{"formula": "Al3Sc(111) bonded to olivine-type BeAl2O4(101)", "xc": "r2SCAN+rVV10", "remark": "this method failed a lab check: a work of adhesion's change between two substrates", "work of separation [J m⁻²]": 1.37, "work of adhesion (capped at twice the metal surface energy) [J m⁻²]": 1.37, "contact angle [°]": 95}
{"formula": "rhombohedral ZnSnF6(01-12)/monoclinic Ta2O5(100) junction", "xc": "r2SCAN+rVV10", "work of separation [J m⁻²]": 0.87, "minimum distance across the interface d_min [Å]": 2.02, "interface dipole Δ [eV]": 1.60}
{"formula": "cubic ScAl3(100)/cubic NdPt2(100) junction", "xc": "r2SCAN+rVV10", "work of separation [J m⁻²]": 3.32, "minimum distance across the interface d_min [Å]": 2.43, "work function of ScAl3 minus that of NdPt2 [eV]": 0.14}
{"formula": "cubic Cu(100)/orthorhombic PdSe2(001) junction", "xc": "r2SCAN+rVV10", "remark": "this method failed a lab check: work of separation", "work of separation [J m⁻²]": 1.49}
{"formula": "rhombohedral RbErO2(10-14)/monoclinic La2SiO5(100) junction", "xc": "r2SCAN+rVV10", "work of separation [J m⁻²]": 1.24, "minimum distance across the interface d_min [Å]": 2.42, "interface dipole Δ [eV]": -0.70}
{"formula": "Pm-3m TiTc(111) on P-3m1 BaMg2As2(0001)", "xc": "r2SCAN+rVV10", "remark": "this method failed a lab check: work of separation", "work of separation [J m⁻²]": 2.93}
{"formula": "cubic Pd(111)/tetragonal Mo5Si3(110) junction", "xc": "r2SCAN+rVV10", "work of separation [J m⁻²]": 4.68, "minimum distance across the interface d_min [Å]": 2.45, "work function of Pd minus that of Mo5Si3 [eV]": 0.74}
{"formula": "cubic Pt(111)/orthorhombic InGaN2(010) [wurtzite (10-10)] junction", "xc": "r2SCAN+rVV10", "remark": "this method failed a lab check: work of separation", "work of separation [J m⁻²]": 2.74}
{"formula": "monoclinic ZrTe3(001)/tetragonal Cu2CdSnS4(001) junction", "xc": "r2SCAN+rVV10", "remark": "this method failed a lab check: work of separation", "work of separation [J m⁻²]": 0.39}
{"formula": "cubic TbHg(100)/orthorhombic GeAsSe(001) junction", "xc": "r2SCAN+rVV10", "remark": "this method failed a lab check: work of separation", "work of separation [J m⁻²]": 3.23}
{"formula": "Imm2 Cu2SnTe3(010) on Pnma GeS(100)", "xc": "r2SCAN+rVV10", "remark": "this method failed a lab check: work of separation", "work of separation [J m⁻²]": 0.30}
{"formula": "rhombohedral MgAl2Se4(0001)/hexagonal CdBr2(0001) [4H polytype] junction", "xc": "r2SCAN+rVV10", "work of separation [J m⁻²]": 0.22, "minimum distance across the interface d_min [Å]": 3.93, "interface dipole Δ [eV]": 0.08}